Calculated properties

Crystal  Symmetry  Theory  Atomic volume [Å³ per atom]
RbLi6TaO6  R-3m, #166  r2SCAN+rVV10  10.0